Computed values

SiCl4 (I-43m) (under an applied pressure of 1.5 GPa) was studied in G0W0+BSE, where its ground-state direct-exciton binding energy equals 2.353 eV, its excitation energy of the lowest-lying bright excitonic state equals 8.052 eV and its index of refraction n at a wavelength of 589 nm accounting for electron-hole attraction equals 1.634.